DFT results

We ran TASK on Al<sub>3</sub>As<sub>2</sub>P(100) surface (I-4m2) (slab thickness = 7.9 Å) and found that its electron affinity is 3.9 eV.
We ran WC on the (110) surface of Pb2SeTe (P2/m) (11.5 Å film) and found that its electron affinity is 3.9 eV.
When Al<sub>2</sub>As<sub>5</sub>B<sub>2</sub>In(010) surface (Cm) (slab thickness = 3.8 Å) is calculated with HISS, the electron affinity is 3.9 eV.
When a 2D sheet of Bi<sub>5</sub>S<sub>3</sub>SbTe<sub>6</sub> is calculated with r²SCAN (remark: doubtful), the electron affinity is 4.4 eV.